First-principles data

Task: estimate the hybrid DFT (HSE06) result for a gold-on-germanium substitution in Ge<sub>4</sub>SeS<sub>3</sub> (#2) (an ordered alloy, on the 2i site with 2 S + 1 Se neighbours at a mean 2.48 Å) (remark: a charge may not be stable).
Answer: highest stable charge 1 e